Computed values

## lithium metathioborate (I4̄2d)
r2SCAN+rVV10 results
CBM effective mass: 0.42 mₑ

## tetragonal silicon disulfide
r2SCAN, without spin-orbit coupling, over all directions results
CBM effective mass: 0.53 mₑ

## zircon (ZrSiO₄)
r2SCAN+rVV10 results
CBM effective mass: 3.20 mₑ

## RbCuPdS₅ (P2₁/m)
r2SCAN+rVV10 results
CBM effective mass: 2.15 mₑ

## palladium selenite (P2₁/m)
r2SCAN results
CBM effective mass: 2.33 mₑ

## NaBi5Ta4O18 (Cm)
r2SCAN+rVV10 results
CBM effective mass: 0.85 mₑ

## SrAl2O4 (P21)
HSE06 with spin-orbit coupling where it matters, over all directions results
CBM effective mass: 0.44 mₑ

## CaGeSe₂ (R3̄m)
r2SCAN+rVV10, without spin-orbit coupling, over all directions results
CBM effective mass: 0.29 mₑ

## wurtzite magnesium sulfide (P6₃mc)
r2SCAN+rVV10, without spin-orbit coupling, over all directions results
CBM effective mass: 0.28 mₑ

## keutschite (AgCu₂AsS₄)
r2SCAN, without spin-orbit coupling, over all directions results
CBM effective mass: 0.17 mₑ

## RbHg(NO₃)Cl₂ (P6₃/mmc)
r2SCAN+rVV10 results
CBM effective mass: 1.21 mₑ

## Ti₃SnO₈ (Immm)
HSE06 with spin-orbit coupling where it matters, over all directions results
CBM effective mass: 0.94 mₑ

## Ge₃P₄ (P4̄3m)
r2SCAN+rVV10, without spin-orbit coupling, over all directions results
CBM effective mass: 0.31 mₑ

## aluminum monoselenide (R3m)
r2SCAN, without spin-orbit coupling, over all directions results
CBM effective mass: 0.55 mₑ

## Y₃AlO₆ (Cmc2₁)
HSE06 with spin-orbit coupling where it matters, over all directions results
CBM effective mass: 0.58 mₑ

## SrAs₂O₆ (P3̄1m)
r2SCAN+rVV10 results
CBM effective mass: 0.48 mₑ

## PrZrO₂N (P2₁/c)
HSE06 with spin-orbit coupling where it matters, over all directions results
remark: without spin-orbit coupling
CBM effective mass: 0.73 mₑ

## GaSiO₃ (C2/c)
r2SCAN+rVV10 results
CBM effective mass: 1.84 mₑ

## La₂GaN₃ (C2/c)
HSE06 with spin-orbit coupling where it matters, over all directions results
CBM effective mass: 0.89 mₑ

## In₄GeS₄ (Pa3̄)
r2SCAN, without spin-orbit coupling, over all directions results
CBM effective mass: 0.18 mₑ

## BaSr₂MgSi₂O₈ (P3̄m1)
HSE06 with spin-orbit coupling where it matters, over all directions results
CBM effective mass: 0.42 mₑ

## glaserite-type K₃ScV₂O₈
r2SCAN+rVV10 results
CBM effective mass: 1.61 mₑ

## ilmenite-type ZnMnO₃
r2SCAN+rVV10 results
CBM effective mass: 2.36 mₑ

## ZnBeO2 (I-42d)
r2SCAN+rVV10 results
CBM effective mass: 0.39 mₑ